Computed values

3C-silicon carbide (F-43m), Fe incorporated on the Si sublattice, neutral; HSE06 (partly with r2SCAN force constants) + T-matrix (remark: not checked against measurements; from a small supercell, whose images affect the defect strongly); frequency of resonant phonon scattering: 6.9 THz